Simulation summary

TlBiO2 [#82] / r²SCAN+rVV10 / calculated band gap 2.43 eV